## missing oxygen atom in amorphous In-Ga oxide with an In-to-Ga atomic ratio of 2:1, mean across samples
HSE06 (relaxed in HSE06) + transition-state theory with r²SCAN prefactors results
remark: a learned potential made the glass; not checked against measurements
log₁₀(D / cm² s⁻¹) in charge state +2 at 100 °C: -18.7
log₁₀(D / cm² s⁻¹) in charge state +2 at 200 °C: -15.0
log₁₀(D / cm² s⁻¹) in charge state +2 at 300 °C: -12.5
log₁₀(D / cm² s⁻¹) in charge state +2 at 400 °C: -10.8

## amorphous InGaZnO_x (In/Ga/Zn molar ratio 1/3/6), O atom (bonded to 1 In and 3 Zn; 3.27 Å from the defect) at an O vacancy holding one H (charge +1; as H on metal; the missing O was bonded to 1 In and 2 Zn; nearest metals Zn at 1.9 Å, In at 2.1 Å, Zn at 2.4 Å, Zn at 3.0 Å and Zn at 3.0 Å)
LAK on r²SCAN geometries results
remark: such values missed their lab check; a learned potential made the glass
¹⁷O quadrupolar coupling constant C_Q: 1.62 MHz

## a-Si3N4 with 4.3 NH2/nm² and 4.3 NH/nm², reaction NH2* + butanal → N=C4H8* + H2O, 1.16 nm² supercell
optB88-vdW//r²SCAN+rVV10 results
remark: r2SCAN+rVV10 missed its lab check on barriers; its edge-sharing tetrahedra may be unusually reactive; one patch of a glass that a learned potential made; the slab has a lower form
Ea from the adsorbed state: 1.57 eV
transition-state energy referenced to the reactants at infinite separation: 0.78 eV

## GaN (gallium mononitride), Sc-Mg pair (Sc_Ga–Mg_Ga), charge -1, Cs symmetry, local vibrational mode: the 3rd highest of 3, in a phonon gap
DFT (r2SCAN) results
proportion of the vibrational mode's kinetic energy localised on the magnesium of the defect: 0.36
fraction of the mode's kinetic energy on a nearby Ga atom (largest contribution among 3 such atoms): 0.09
fraction of the mode's kinetic energy on a nearby Ga atom (2nd largest contribution among 3 such atoms): 0.07
fraction of the mode's kinetic energy on a nearby Ga atom (3rd largest contribution among 3 such atoms): 0.07
squared amplitude of the normalized mass-weighted eigenvector on a Sc atom close to the defect: 0.03
squared amplitude of the normalised mass-weighted eigenvector on one N atom at a distance of 2.04 Å from the defect Mg: 0.02